Computed values

[PBE] K₂TeBr₆ (potassium hexabromotellurate) (Fm3̄m), external pressure of 2 GPa: electron effective mass = 0.33 electron masses
[PBEsol] Ni8SiGe7 (Pm), +2.4% biaxial strain in the (001) plane: energy relative to the unstrained cell = 10.65 meV/atom, mean in-plane stress, positive in tension = 5.159 GPa
[MACE-MPA-0 (machine-learned potential)] AgInSn2 (P-6m2) (remark: without LO-TO splitting): highest zone-center phonon = 137 cm⁻¹
[PBEsol] ordered MgS₀.₅Se₀.₅ (P4̄m2): lattice constant a = 4.099 Å, lattice constant c = 5.784 Å, density = 2.728 g/cm³, mean distance to the nearest neighbour = 2.487 Å, shortest distance from Se to its first shell of neighbours = 2.553 Å, longest distance from Se to its first shell of neighbours = 2.553 Å
[PW91] ordered GaP₀.₆As₀.₄ (R3m), (0001)-plane biaxial strain: +2.4%, cell clamped out of plane: electron effective mass = 0.04 electron masses
[PBEsol] AgMo (Cmmm): lattice constant a = 3.403 Å, lattice constant b = 4.014 Å, lattice constant c = 4.611 Å, density = 10.75 g/cm³, mean distance to the nearest neighbour = 2.631 Å, shortest distance from Mo to its first shell of neighbours = 2.631 Å
[GLLB-SC] BaHf₂O₆Sn (Pmm2), ε_biax = -0.8% in the (001) plane (remark: doubtful): hole mass (harmonic mean over directions) = 2.386 m_e
[PBE0] Bi3Sb5 (R3m), -0.75% biaxial strain in the (0001) plane (remark: doubtful: the k-points may have missed a band edge, or a crossing of bands): calculated band gap = 0.94 eV
[PET-OMat-S (machine-learned potential)] α-gallium: energy relative to the I-43d structure = -29.80 meV/atom
[PBEsol] monoclinic hafnia, ε_biax = -0.5% in the (010) plane (remark: doubtful): hole mass (harmonic mean over directions) = 2.805 m_e
[PET-OMat-S (machine-learned potential)] CrHfN₄Zr₂ (C2/m): formation energy = -1.43 eV per atom
[MACE-MPA-0 (machine-learned potential)] InS (indium monosulfide) (Pnnm), ε_biax = +2.4% in the (100) plane (remark: doubtful: it relaxed to a cell whose proportions differ from the given one's by over 8%): lowest optical phonon at the zone centre (negative if imaginary) = 44.09 cm⁻¹
[MACE-MPA-0 (machine-learned potential)] ordered Ge₀.₅Si₀.₅O₂ (Cmmm): volume = 8.9 Å³ per atom
[PET-OMAD-S (machine-learned potential)] Bi₃Ga₂In (P3m1), ε_biax = +0.75% in the (101̄0) plane: volume = 34.0 Å³ per atom
[PET-OMAD-S (machine-learned potential)] ordered Sn₀.₅Ge₀.₅Se, isolated sheet: mean in-plane Young's modulus of the sheet = 32.86 N/m
[PBE+U] Mn2PbSn2O8 (C2): largest spin moment on one atom = 2.100 μB
[r²SCAN] NiBi2O4 (P42/mbc): largest spin moment on one atom = 1.660 μB
[PBE] NaO₆RbTa₂ (P4/mmm): volume = 13.0 Å³ per atom
[PBEsol] NbO₅V (Cm), ε_biax = +1.6% in the (001) plane (remark: without LO-TO splitting): highest zone-center phonon = 937 cm⁻¹
[PBE+rVV10L] PbCdI4 (R-3m): formation energy = -0.84 eV per atom
[EAM (force field)] ordered W₀.₅Mo₀.₅ (Cmmm), (100)-plane biaxial strain: +2.4%, cell clamped out of plane: energy relative to the unstrained cell = 37.27 meV/atom, mean in-plane stress, positive in tension = 14.90 GPa
[PET-MAD-S 1.6 (machine-learned potential)] AgAlCuPd (F4̄3m) (remark: without LO-TO splitting): highest zone-center phonon = 250 cm⁻¹
[rev-vdW-DF2] HfIr₂Si₄Ti (Pm), -3% uniaxial strain parallel to [010]: density of states within about 0.2 eV of the Fermi level = 0.541 states/eV per atom
[MEAM (force field)] Al₄CoNi₃ (Im3̄m), ε_biax = +0.5% in the (001) plane: volume = 11.9 Å³ per atom